Computed values

crystal, space group, system, functional, remark, substitution energy E_sub [eV]
Ti2ZnN MAX phase, -, "Mo at the Zn position, substitution level 1/8", MACE-MPA-0 (machine-learned potential), -, 0.50
Rb2KTlBr4, P2/m, "Cl substituting for Br (next to 2 K, 3 Rb and 1 Tl), 1 in 16", TM, doubtful: it includes the strain energy of another functional's geometry, -0.21
wurtzite-stannite Cu2HgSiS4, -, "Hf at the Hg position, substitution level 1/4", PBEsol, -, -1.18
CdSe, Fm-3m, "Er substituting for Cd, 1 in 16", PBEsol, -, -3.48
orthorhombic Zn3Sn2O7, Cmc2_1, "Mg at the Zn position (site 2 of 2), substitution level 1/12", HSE06, -, -2.60
1T-hafnium ditelluride, P-3m1, "Sn at the Te position, substitution level 1/18", HSE06+D3(BJ), doubtful: it includes the strain energy of another functional's geometry, 2.57
monoclinic GaTe, C2/m, "In substituting for Te (site 3 of 3), 1 in 18", MACE-MPA-0+D3(BJ) (machine-learned potential), -, 1.62
tetragonal V2MoAu, P4/mmm, "Zn at the Au position, substitution level 1/8", PBEsol, -, 0.06
cubic Ir7Al, Fm-3m, "Sn at the Al position, substitution level 1/4", HSE06, -, 1.92
rhombohedral Rh3S8, R-3, "P at the S position (4-fold site), substitution level 1/24", HSE06, doubtful: it includes the strain energy of another functional's geometry, -1.53
triclinic GaAl2N2P, P1, "Sn at the Al position (site 3 of 4), substitution level 1/8", r2SCAN+SOC, doubtful: it includes the strain energy of another functional's geometry, 3.36
cubic MgFeRhPt, F-43m, "Zn at the Rh position, substitution level 1/8", PET-OMat-S (machine-learned potential), -, 0.63